DFT results

crystal; symmetry; case; theory; remark; result
an isolated pair of neutral P and S atoms; -; lowest electronic state found, head-on collision, by centre-of-mass energy; scalar-relativistic Hartree-Fock; not checked against measurements; "distance of closest approach (at 1000 eV) 0.4243 Å; distance of closest approach (at 3000 eV) 0.2576 Å"
β-Si₃N₄; -; Ti_Si–V_N complex, charge -2, spin 1/2, on the N site with 3 Si at a mean 1.74 Å, about Cs symmetry, nucleus: N with 2 Si at 1.67 to 1.68 Å and 1 Ti at 2.00 Å, 2.0 Å from the atom with the most spin; DD-PBE0 on HSE06 geometries; -; "isotropic ¹⁴N hyperfine coupling a -5.54 MHz; axial ¹⁴N hyperfine coupling b (A∥ = a + 2b) 0.65 MHz; quadrupole coupling eQVzz/h of ¹⁴N 1.37 MHz; net spin on the atom (in its Voronoi cell) 0.016 electrons"
alpha-quartz SiO2; P3221; interstitial Ag, charge 0, spin 1/2, about C2 symmetry, nucleus: O with 2 Si at 1.61 Å, 3.38 Å from the atom with the most spin, mean of 2 alike; DD-PBE0 on HSE06 geometries; this charge is never the stable one; "isotropic ¹⁷O hyperfine coupling a -8.22 MHz; axial ¹⁷O hyperfine coupling b (A∥ = a + 2b) -0.86 MHz; quadrupole coupling eQVzz/h of ¹⁷O -5.51 MHz; net spin on the atom (in its Voronoi cell) 0.013 electrons"
monoclinic Ga₂O₃; -; Gaᵢ center, μ_tot(q = +2) = 1 μB, μ_tot(q = +1) = 0 μB; DFT-r2SCAN; "one charge is never the lowest (negative U); the host also self-traps holes; such energies were too low in their lab check"; vertical emission energy if radiative (hole capture at charge +1) 1.52 eV
Mg; I4/mmm; r2SCAN structure; PBEsol + Boltzmann transport with a constant mean free path; "not checked against measurements; in the main functional it relaxed into a higher symmetry; the lattice has imaginary phonons at 295 K in one or more functionals"; "transverse orbital magnetoresistance Δρ/ρ (averaged over three axes, with field times mean free path at 100 T nm) 0.99 %; transverse orbital magnetoresistance Δρ/ρ (averaged over three axes, with field times mean free path at 1000 T nm) 26 %; longitudinal orbital magnetoresistance Δρ/ρ (averaged over three axes, with field times mean free path at 100 T nm) 0.59 %; longitudinal orbital magnetoresistance Δρ/ρ (averaged over three axes, with field times mean free path at 1000 T nm) 17 %"
Cl on O's site in amorphous In-Ga-Zn oxide (In:Ga:Zn = 2:1:1); -; at an O site originally bonded to Zn at 1.94 Å, In at 2.12 Å, In at 2.14 Å, In at 2.19 Å; DFT-r2SCAN; "a learned potential made the glass; not checked against measurements; one site in one model; includes a lasting rearrangement of the glass; in a larger cell the conduction band may take its electrons"; transition level below conduction band (+1/-1) -0.68 eV
aqueous [TiO(NO₃)(OH)(H₂O)₃] complex; -; "distorted octahedral, singlet, ligand bound by 1 O; ligand, in any protonation state: nitrate"; B3LYP-D4/C-PCM with no outer waters; -; "bond length from Ti to the ligand's O 2.244 Å; bond length from Ti to oxo 1.641 Å; bond length from Ti to hydroxide 1.853 Å; shortest bond length from Ti to water 2.111 Å; longest bond length from Ti to water 2.419 Å"
AlMe2Cl adsorbed on bare monoclinic HfO2(001); -; molecular adsorption, coverage 0.95 nm⁻²; RPBE-D3//r²SCAN+rVV10; "not checked against measurements; counts from the monomer, though the vapour can be largely dimers; the surface is metastable, as it has a lower form; a bond of the surface opens"; adsorption energy (negative if bound) -2.68 eV
an adlayer of atomic Si on Si-terminated ZrSi2(021) (axes c < a < b); -; 0.92 nm² cell; rev-vdW-DF2; "not checked against measurements; lies above a mixture of thinner and denser layers in rev-vdW-DF2"; "mean formation energy per adsorbate (4.4 per nm², against SiH4(g) and H2(g)) -0.37 eV; mean formation energy per adsorbate (7.6 per nm², against SiH4(g) and H2(g)) -0.35 eV; mean formation energy per adsorbate (8.7 per nm², against SiH4(g) and H2(g)) -0.30 eV; mean formation energy per adsorbate (13.1 per nm², against SiH4(g) and H2(g)) -0.22 eV"
hydroxylated α-Al2O3(0001), with 15.3 bridging OH per nm²; -; "band of the bend of OH bonded to two Al (the 3rd highest in wavenumber of 4 such; 4 modes per cell) at the reacting site after the step O-H* + O-MoF5* → (O)2MoF4* + HF (earlier: MoF6 binds at O-H and loses F as HF), 1.4 nm² cell"; r²SCAN+rVV10; "such values missed their lab check in r2SCAN+rVV10; the product may have lower forms"; "harmonic wavenumber (intensity-weighted mean) 822 cm-1; harmonic wavenumber with D in place of H 701 cm-1"
OH adsorbed on Ir(111); -; -; rev-vdW-DF2; -; "net Bader charge on the adsorbate -0.39 e; work function change on adsorption (one adsorbate per 1.03 nm²) -0.20 eV; highest harmonic wavenumber of the adsorbate 3523 cm-1"
hydroxylated wurtzite ZnO(0001) (5.6 bridging OH/nm²); -; "surface Zn atom (bonded to 4 O; 1.4 Å below the surface's top heavy atom; one of 6 alike)"; HSE06 ΔSCF on r²SCAN+rVV10 geometries; "the slab has an unscreened polarization field; its calibration, in a metal, may not carry over"; core-level Zn 2p3/2 binding energy (from the vacuum level, calibrated to one measured line) 1024.45 eV
cleavage of the Ga–O bond in the Ga(OH)₂(H₂O)–OSn(OH)₃ cluster (a model of In, Ga, Zn or Sn oxide, e.g. IGZO or ITO) by aqueous HF; -; explicit solvation by 3 further H2O, 1 mol dm⁻³ etchant, mechanism in which the metal first coordinates the new ligand; B3LYP-D4/C-PCM; "this method missed its lab check; the metal has fewer neighbors than in many solids, so may react far more easily than its film; the metal may hold too few waters; ωB97M-V's barriers on metals are below measured ones; forms with a further bridge, which can be much lower, were left out"; Gibbs energy rise at 25 °C (between the two points that set ωB97M-V's barrier) 47.8 kJ/mol
cerium-doped ZrO₂ in the polar Pca2_1 phase, Ce on 3.12% of cation sites; -; zero external stress, single Zr₃₁CeO₆₄ SQS cell, concerted ferroelectric switching via tetragonal geometry; DFT-r2SCAN; not checked against measurements; "switching barrier 35.7 meV per formula unit; energy of the reversed state relative to the start, with the dopants left in place -0.1 meV per formula unit; spontaneous polarization (half the charge switched along c) 50.3 μC/cm²"
free pair of neutral bromine and rubidium atoms; -; energies in the center-of-mass system, collision at zero impact parameter, lowest state found; scalar-relativistic PBE0; not checked against measurements; "distance of closest approach (at 1000 eV) 0.622 Å; distance of closest approach (at 3000 eV) 0.4383 Å"
free pair of neutral lithium and palladium atoms; -; zero of energy at infinitely separated atoms, lowest electronic state obtained; scalar-relativistic ωB97M-V; not checked against measurements; "interaction energy (0.1 Å apart) 9310.0 eV; interaction energy (0.125 Å apart) 6410.6 eV; interaction energy (0.15 Å apart) 4644.2 eV; interaction energy (0.2 Å apart) 2734.0 eV; interaction energy (0.25 Å apart) 1772.9 eV; interaction energy (0.3 Å apart) 1193.9 eV"